DFT results

r²SCAN gives the lonsdaleite-type Sn (0001) surface (15.1 Å film with H-terminated surfaces) an ionization potential (IP) of 4.52 eV.

GGA-PBE predicts that the Ge1 Si1 (001) surface [C2/c] (11.1 Å film with H-terminated surfaces) has an ionization potential (IP) of 4.83 eV.

PBE+D3(BJ) gives a 2D form of H1 Li1 O1 [P4/nmm] (thickness of 2 layers) an ionization potential (IP) of 5.00 eV.

HSE06 gives a 2D form of Hf1 Pt1 S4 an ionization potential (IP) of 6.64 eV.